Simulation summary

Compound  Case  Functional  Remark  Result
slab model of the orthorhombic Pca21 HfO2 (001) surface (free-standing, 8 cation layers)  c-axis polarization, per 26 Å² cell: 1 extra OH⁻ on the positive side, 1 extra H⁺ on the negative side  LDA on r2SCAN+rVV10 geometries  not checked against measurements; rough, as the bare film leaves this phase  E(products) − E(reactants) per pair of charges put on the faces when the bare slab takes up H2O -1.269 eV
slab model of the orthorhombic Pca21 Hf0.5Zr0.5O2 (001) surface (free-standing, 6 cation layers)  polar axis c, Hf and Zr in alternate planes, with 1 × (O²⁻ added on the positive face and O²⁻ taken off on the negative face) per 26 Å² cell, faces named by its polarization as cut  PBEsol on r2SCAN+rVV10 geometries  not checked against measurements; the film left that phase as it relaxed, and what it became depends on the search; rough, as the bare film leaves this phase  reaction energy per pair of charges placed on the surfaces, relative to the clean slab (negative if favourable) -0.457 eV